Computed values

1. GaAs in #216, hydrogen interstitial at the Ga-core Lomer edge dislocation, Burgers vector 1/2⟨110⟩, line along ⟨110⟩, glide plane (001), core structure: 5/7 ring, one defect per 16.0 Å of line: DFT-r2SCAN (remark: not checked against measurements; the crystal between the cell's cores is strongly sheared) charge transition level ε(+1/-1) in the bulk, relative to the VBM 0.70 eV